Formula  Symmetry  Functional  Remark  Calculated band gap Eg [eV]
CuZn3AlSe2S3  #21  HSE06  -  2.6
NdPt3Be2  #62  r2SCAN  4f levels left out  0.0
Mg3Be8Al6Si2N16  #164  r2SCAN  -  3.5
LaAgOS  P4/nmm  DD-RSH-CAM with spin-orbit coupling  -  2.8
ZnTa3Te6  #182  r2SCAN  -  0.0
Ge3Te4  #166  r2SCAN+rVV10  -  0.0
LiAgZnSiO4  #7  DD-r2SCANH with spin-orbit coupling  -  4.5
K2NaInSb2  Ibam  DD-r2SCANH with spin-orbit coupling  -  1.3